ordered Hf₀.₂₅Ti₀.₇₅C in Pm-3m; PBEsol; magnetic moment: 0.0 Bohr magnetons per atom
Tl2Cu2SnTe4 in Fmm2; HSE06; magnetic moment: 0.0 Bohr magnetons per atom
LiPd6Pt in Fm-3m; r2SCAN (remark: the magnetic order is undecided); magnetic moment: 0.1 Bohr magnetons per atom
K2LiAlP2 in Ibam; HSE06; magnetic moment: 0.0 Bohr magnetons per atom